{"compound": "CaMoMnP2", "space_group": "I-4m2", "method": "PET-OMat-S (machine-learned potential)", "compression modulus [GPa]": 51}
{"compound": "Nb3As2", "space_group": "P4/m", "method": "SevenNet-l3i5 (machine-learned potential)", "compression modulus [GPa]": 166}
{"compound": "RhGa2", "space_group": "Fm-3m", "system": "keeping the RhSn2 lattice", "method": "PET-OMat-S (machine-learned potential)", "compression modulus [GPa]": 20}
{"compound": "V7Cu", "space_group": "I4/mmm", "method": "PET-OMAD-S (machine-learned potential)", "compression modulus [GPa]": 171}
{"compound": "CsRbLi2GeO4", "space_group": "P-1", "method": "MACE-MPA-0+D3(BJ) (machine-learned potential)", "compression modulus [GPa]": 43}
{"compound": "Fe5CoNi4", "space_group": "Cmmm", "method": "EAM (force field)", "compression modulus [GPa]": 139}
{"compound": "monoclinic Nb6C5", "method": "GGA-PBEsol", "compression modulus [GPa]": 258}
{"compound": "Pb2Sn2MgSe5", "space_group": "R3m", "method": "PET-OMat-S (machine-learned potential)", "compression modulus [GPa]": 47}
{"compound": "ScNi2TaO6", "space_group": "R3", "method": "GGA-PBEsol", "compression modulus [GPa]": 191}
{"compound": "Na2MgH4", "space_group": "I4/mmm", "method": "HSE", "compression modulus [GPa]": 32}
{"compound": "FeCoNi3", "space_group": "Cmcm", "method": "EAM (force field)", "compression modulus [GPa]": 164}
{"compound": "LiCu8", "space_group": "I4/mmm", "method": "GGA-PBEsol", "compression modulus [GPa]": 139}
{"compound": "PtNiCu3Al5", "space_group": "P4mm", "method": "GGA-PBEsol", "compression modulus [GPa]": 151}
{"compound": "Ta2V3Rh", "space_group": "R-3m", "method": "HSE", "compression modulus [GPa]": 242}
{"compound": "Mg2ScTiIr2Zn2", "space_group": "P-4m2", "method": "r²SCAN", "compression modulus [GPa]": 127}
{"compound": "Ti2GaAl3", "space_group": "R-3m", "system": "keeping the Hf2GaAl3 lattice", "method": "GGA-PBEsol", "compression modulus [GPa]": 84}